First-principles data

a dielectric-dependent hybrid+SOC predicts that K0.5Na0.5TaO3/BaTiO3, (001) orientation, at the in-plane lattice constant of Ba0.5Pb0.5TiO3 has a valence band offset (first layer relative to the second layer) of -0.442 eV, a calculated energy gap of the first layer of 3.91 eV and a calculated energy gap of the second layer of 3.20 eV.

HSE06+SOC gives InP/In0.5Al0.5As0.25P0.75, (001) orientation, at the in-plane lattice constant of InP a valence band offset (first layer relative to the second layer) of 0.0158 eV and a calculated energy gap of the first layer of 1.38 eV.

a dielectric-dependent hybrid+SOC predicts that β-Al1.5In0.5O3/β-Al0.75Ga1.25O3, (010) orientation, at the in-plane lattice constant of β-Ga2O3 (remark: this method failed a lab check: barrier for holes) has a valence band offset (first layer relative to the second layer) of -0.255 eV.

HSE06+SOC predicts that Zn0.75Mg0.25Se0.375Te0.625/AlP0.5625Sb0.4375, (110) orientation, at the in-plane lattice constant of Zn0.4375Cd0.5625Se has a valence band offset (first layer relative to the second layer) of -0.426 eV and a calculated energy gap of the first layer of 2.00 eV.